Calculated properties

With r2SCAN meta-GGA, we obtain for a substitutional nitrogen impurity at the oxygen site complexed with a substitutional boron impurity at the magnesium site in B1 MgO (in the q = -2 charge state) a mean Bader charge per atom for 2 Mg atoms lying 2.2 Å from the defect center of 1.66 e, a mean Bader charge per atom for 2 Mg atoms lying 2.3 Å from the defect center of 1.66 e, a Bader charge of one Mg atom 2.7 Å from the defect center of 1.66 e, a mean Bader charge per atom for 4 O atoms lying 2.8 Å from the defect center of -1.63 e, a Bader charge of one Mg atom 3.2 Å from the defect center of 1.67 e and a mean Bader charge per atom for 4 O atoms lying 3.5 Å from the defect center of -1.67 e.